DFT results

bare (110) face of tungsten, butyltrihydroxysilane adsorbed, 1.13 nm² supercell, gas pressure 10 Pa | transition-state theory on r2SCAN+rVV10 (remark: the adsorbed molecule has a nearly broken bond) | log₁₀ of the equilibrium fractional surface coverage of the undissociated molecule at 250 °C, reactions excluded 0.0
a-SiO2 (4.1 OH/nm²), trichloro(cyclopentadienyl)hafnium adsorbed, 1.45 nm² supercell, gas pressure 10 Pa | transition-state theory on rev-vdW-DF2//r2SCAN+rVV10 (remark: not checked against measurements; one patch of a glass that a learned potential made; the slab has a lower form) | log₁₀ of the equilibrium fractional surface coverage of the undissociated molecule at 250 °C, reactions excluded -7.9
a-Si3N4 slab terminated by NH2 (4.3 nm⁻²) and NH (4.3 nm⁻²), bis(ethylcyclopentadienyl)ruthenium adsorbed on a full inhibitor layer of butyltrihydroxysilane (bound by Si(nBu)(OH)3 + NH2* → SiC4H11O3* + NH3; 3.4 per nm²), 1.16 nm² supercell, gas pressure 10 Pa | transition-state theory on HSE06-D3(BJ)//r2SCAN+rVV10 (remark: not checked against measurements; one patch of a glass that a learned potential made; the slab has a lower form; with estimated vibrations) | log₁₀ of the equilibrium fractional surface coverage of the undissociated molecule at 250 °C, reactions excluded -6.3
bare TiN(100) slab, tricarbonyl(trimethylenemethane)ruthenium adsorbed on a full inhibitor layer of 1,2,4-triazole (bound by triazole → C2H2N3* + ½ H2; 5.6 per nm²), 1.78 nm² supercell, gas pressure 10 Pa | transition-state theory on r2SCAN+rVV10 (remark: not checked against measurements; with estimated vibrations) | log₁₀ of the equilibrium fractional surface coverage of the undissociated molecule at 250 °C, reactions excluded -8.2
bare (0001) face of ruthenium, bis(ethylcyclopentadienyl)ruthenium adsorbed on a full inhibitor layer of acetylacetone (enol) (bound by Hacac → C5H7O2* + ½ H2; 2.5 per nm²), less one molecule per cell,, 1.57 nm² supercell, gas pressure 10 Pa | transition-state theory on r2SCAN+rVV10 (remark: not checked against measurements; with estimated vibrations) | log₁₀ of the equilibrium fractional surface coverage of the undissociated molecule at 250 °C, reactions excluded -4.4
a-HfO2 (6.7 OH/nm²), HfCl4 adsorbed on a full inhibitor layer of hexanethiol (bound by HexSH + OH* → C6H13S* + H2O; 4.2 per nm²), 1.19 nm² supercell, gas pressure 10 Pa | transition-state theory on ωB97M-V//r2SCAN+rVV10 (remark: not checked against measurements; one patch of a glass that a learned potential made; the adsorbed precursor has a lower state, perhaps behind a barrier; with estimated vibrations) | log₁₀ of the equilibrium fractional surface coverage of the undissociated molecule at 250 °C, reactions excluded -4.6
amorphous Al2O3 with 7.2 OH per nm², MoCl5 adsorbed on a full inhibitor layer of ethanethiol (bound by EtSH + OH* → C2H5S* + H2O; 4.5 per nm²), less one molecule per cell,, 1.11 nm² cell, gas at 10 Pa | transition-state theory on HSE06-D3(BJ)//r2SCAN+rVV10 (remark: not checked against measurements; one patch of a glass that a learned potential made; the slab has a lower form; with estimated vibrations) | log₁₀ of the equilibrium fractional surface coverage of the undissociated molecule at 400 °C, reactions excluded -2.9
bare (110) face of molybdenum, tetrakis(dimethylamido)hafnium adsorbed on a full inhibitor layer of butanal (bound by butanal → C4H7O* + ½ H2; 5.9 per nm²), less one molecule per cell,, 1.54 nm² supercell, gas pressure 10 Pa | transition-state theory on optB88-vdW//r2SCAN+rVV10 (remark: not checked against measurements; with estimated vibrations) | log₁₀ of the equilibrium fractional surface coverage of the undissociated molecule at 250 °C, reactions excluded -7.0
Cu2O(100) with a bridging OH density of 5.6 nm⁻², as a model of the native oxide on Cu, bis(dimethylamino)dimethylsilane adsorbed, 1.43 nm² supercell, gas pressure 10 Pa | transition-state theory on HSE06-D3(BJ)//r2SCAN+rVV10 (remark: not checked against measurements) | log₁₀ of the equilibrium fractional surface coverage of the undissociated molecule at 250 °C, reactions excluded -5.4
a-TiO2 (4.1 OH/nm²), TiCl4 adsorbed on a full inhibitor layer of acetic acid (bound by AcOH + OH* → C2H3O2* + H2O; 4.1 per nm²), less one molecule per cell,, 1.46 nm² supercell, gas pressure 10 Pa | transition-state theory on rev-vdW-DF2//r2SCAN+rVV10 (remark: not checked against measurements; one patch of a glass that a learned potential made; with estimated vibrations) | log₁₀ of the equilibrium fractional surface coverage of the undissociated molecule at 250 °C, reactions excluded -7.0